Computed values

Compound	System	Functional	Remark	Result
a free-standing (110) film of 8 cation layers cut from monoclinic (P21/c) ZrO2	bare	HSE06 on r²SCAN+rVV10 geometries	this method missed its lab check; the k-mesh can miss a band edge	IE from the bulk valence band edge (two-face mean) 6.74 eV
the reaction Mo(PhEt)2(g) → Mo(s) + 2 cyclo[C(CHCH2)CHCHCHCHCH](g) + 2 H2(g)	PhEt: ethylbenzene	optB88-vdW//rev-vdW-DF2	this method missed its lab check, putting depositions too far uphill	electronic energy change of the reaction, ΔE 1.30 eV; free energy change of the reaction at 200 °C, 1 bar of each gas -1.40 eV; free energy change of the reaction at 300 °C, 1 bar of each gas -1.87 eV; free energy change of the reaction at 400 °C, 1 bar of each gas -2.35 eV
Ru-site Cl in the Σ5 (210)/[001] symmetric tilt GB of RuAl with the CsCl structure	solute concentration per unit boundary area: 2.51 nm⁻²	DFT-r2SCAN	the solute changed the boundary's structure	shortest chlorine-ruthenium distance 2.28 angstrom; shortest chlorine-aluminum distance 2.83 angstrom; grain boundary expansion relative to the clean boundary, measured along the boundary normal 0.15 angstrom
dimer-reconstructed Si(100)-(2×1) surface with each dimer atom capped by one H	etch step (*Si)Si(OH)3 + H2O(g) → *SiH + Si(OH)4(g) (H2O breaking the last Si-Si back bond; once the site has reacted with 2 H2O), cell area 1.18 nm²	transition-state theory on rev-vdW-DF2//r²SCAN+rVV10	r2SCAN+rVV10 missed its lab check on barriers; a higher saddle may lie on the way	log10 of the gas-surface reaction rate per open site in s⁻¹ at 1 Torr and 25 °C, gas phase as the initial state -16.0; log10 of the gas-surface reaction rate per open site in s⁻¹ at 1 Torr and 250 °C, gas phase as the initial state -8.3; log10 of the gas-surface reaction rate per open site in s⁻¹ at 1 Torr and 600 °C, gas phase as the initial state -4.2; log10 of the unimolecular rate constant in s⁻¹ at 25 °C, adsorbed state to transition state -11.7; log10 of the unimolecular rate constant in s⁻¹ at 250 °C, adsorbed state to transition state -1.6; log10 of the unimolecular rate constant in s⁻¹ at 600 °C, adsorbed state to transition state 3.7